r2SCAN+rVV10 gives MoF6 adsorbed on bare hexagonal La2O3(0001) (molecular adsorption, coverage 0.83 nm⁻²) (remark: partly dissociated, with a bond stretched by over 18%; at best metastable, as a reacted form is lower in r2SCAN+rVV10; a bond of the surface opens) an adsorbate net charge from Bader analysis of -0.80 e and a VL shift upon adsorption of 1.26 eV.